DFT results

Calculations on monoclinic Rb2Zn3O4 (C2/c) with r2SCAN yield a cell volume per atom of 15.4 Å³ per atom.

With r2SCAN, we obtain for HfZrN2 (R-3m) a phonon-limited resistivity at room temperature along the most conductive direction (r2SCAN) of 17.71 μΩ-cm, a resistivity anisotropy ρ_max/ρ_min (r2SCAN) of 1.22, a Ziman resistivity ρ_e-ph at T = 77 K (r²SCAN) of 2.25 μΩ-cm, a phonon-limited temperature coefficient of resistivity α (r2SCAN, 300 K) of 0.409 % per K, a Drude relaxation time at room temperature (r2SCAN) of 4.2 fs and a Drude plasma frequency calculated with r2SCAN of 7.88 eV.

Calculations on orthorhombic Ba2WO5 (Pnma) with r2SCANh yield an electronic part of the relative permittivity (ε_el) of 4.05, a lowest optical phonon frequency at Γ of 41 cm⁻¹ and a highest Γ-point phonon frequency including LO–TO splitting of 864 cm⁻¹.

Calculations on monoclinic Cs6GaSb3 (P21/m) with r2SCAN yield a bulk modulus K of 13 GPa.

Calculations on CaSc2O4 (Cmcm) (temperature: 300, mass of: Sc, mass: 175.0) with Boltzmann equation in r2SCAN, with Sc's mass set to 175 yield a directionally averaged κ_L at room temperature from the r2SCAN phonon BTE with one element's mass altered of 8.82 W/(m K), a phonon thermal conductivity κ_ph in the highest-κ direction at room temperature, from the Boltzmann equation with r2SCAN and a modified mass for one element of 12.43 W/(m K), a smallest principal component of the lattice thermal conductivity tensor at room temperature from the Boltzmann transport equation with r²SCAN and a modified mass for one element of 6.61 W/(m K), a κ_lat anisotropy ratio (max/min) at room temperature from the r2SCAN phonon BTE with mass substitution on a single element of 1.88, a direction-averaged κ_L at room temperature without isotope scattering (r2SCAN phonon BTE, modified atomic mass for one element) of 8.85 W/(m K) and an average phonon linewidth-to-frequency ratio at room temperature from the r2SCAN Boltzmann transport equation with the mass of one element modified of 1.89 %.

With r2SCAN, we obtain for a X2 phase Y2SiO5(10-1) slab a surface energy of 1.10 J/m^2.

With r2SCAN, we obtain for a rhombohedral Al2Ti5N3(01-18) slab (R-3m) a vacuum work function of 3.47 eV.

With r2SCAN+rVV10, we obtain for monoclinic Si(SO4)2 (C2/c) a calculated density of 2.66 g/cc, an energy above the convex hull of competing phases of 68 meV atom⁻¹ and a crystal binding energy relative to isolated atoms of 4.72 eV per atom.

Calculations on monoclinic VSbO5 (C2/c) with r2SCAN+U yield an electronic part of the relative permittivity (ε_el) of 3.95, a lowest optical phonon frequency at Γ of 77 cm⁻¹ and a highest Γ-point phonon frequency including LO–TO splitting of 1006 cm⁻¹.

With r2SCAN, we obtain for hexagonal Zr2Ge (P-62m) a ρ(300 K) for 8 nm × 8 nm wire from r2SCAN of 29.3 μΩ-cm.

With r2SCAN, we obtain for orthorhombic MgAl2GeN4 (Pmn21) a formation enthalpy of -1.18 eV per atom.

Calculations on cubic Fe7PtN2 (Fm-3m) with r2SCAN yield a net spin moment of 1.95 μ_B/atom.

With r2SCAN+U, we obtain for NiV3O8 (P1) (remark: without scattering by spins) a κ_ph,a (300 K, r2SCAN+U BTE) of 5.40 W/(m K), a lattice thermal conductivity along the b axis at room temperature (BTE, r2SCAN+U) of 4.41 W/(m K), a c-axis lattice thermal conductivity at room temperature from the Boltzmann transport equation with r2SCAN+U of 4.45 W/(m K), a lattice thermal conductivity along the most conductive direction at room temperature (BTE, r2SCAN+U) of 5.48 W/(m K) and a r2SCAN+U BTE mean phonon thermal conductivity at room temperature neglecting phonon-isotope scattering of 4.82 W/(m K).

With Boltzmann equation in r2SCAN, we obtain for CaZn7O8 (P3m1) a ratio of maximum to minimum directional lattice thermal conductivity at room temperature from the Boltzmann transport equation with the r2SCAN functional of 1.09, a r2SCAN phonon thermal conductivity κ_ph in the direction of poorest heat conduction at room temperature of 12.7 W/(m K), an average phonon linewidth-to-frequency ratio at room temperature from the Boltzmann transport equation with r2SCAN of 1.33 % and a BTE-calculated mean phonon thermal conductivity κ_ph at room temperature using the r²SCAN functional of 13.11 W/(m K).

With Boltzmann equation in r2SCAN, we obtain for trirutile FeTa2O6 (remark: without scattering by spins) a maximum-to-minimum directional phonon thermal conductivity ratio at room temperature from the r²SCAN functional of 1.14, a r2SCAN phonon thermal conductivity κ_ph in the direction of poorest heat conduction at room temperature of 5.25 W/(m K) and a BTE-calculated mean phonon thermal conductivity κ_ph at room temperature using the r²SCAN functional of 5.73 W/(m K).

With HSE06, we obtain for tetragonal LiMnVF6 (P42nm) (remark: the magnetic order is undecided) a net spin moment of 0.33 μ_B/atom.